{"compound": "orthorhombic SrSbBr", "space_group": "Fmmm", "method": "SevenNet-0 (machine-learned potential)", "remark": "without LO-TO splitting", "highest phonon wavenumber at q = 0 (without LO–TO splitting) [cm^-1]": 180}
{"compound": "wurtzite AlP", "space_group": "P63mc", "system": "uniaxial [1-100] strain of +1%", "method": "PBEsol", "mean transverse normal strain [%]": -0.260}